When a $\mathrm{Sn_{Ge}}$ center in Ge1 V7 (No. 200) (1 of 4 replaced) is calculated with MS-PBEl, the density of states within about 0.4 eV of the Fermi level is 1.043 states/eV per atom.

We ran SevenNet-0 (machine-learned potential) on Mn4 Nb5 W1 (No. 123) and found that its energy of formation is -0.14 eV/atom.

We ran r²SCAN+D3(BJ) on O16 Pt4 S3 Se1 (No. 44) and found that its mean electron mass is 0.66 m_e.

When Ba5 In4 Mg4 (No. 12) is calculated with OFR2, the density of states within about 0.4 eV of the Fermi level is 0.827 states/eV per atom.